* rhombohedral ordered In₀.₄Ga₀.₆N (space group R3m), neutral nitrogen vacancy (site 5 of 5), 30-atom cell: PBE (remark: doubtful) net spin moment of the cell 0.095 μB, largest spin moment on one atom 0.038 μB
* monoclinic ordered Cs₃.₅K₂.₅InAs₃ (space group Pm): r2SCAN+D3(BJ)-ATM (remark: doubtful) hole mass (harmonic mean over directions) 2.794 m_e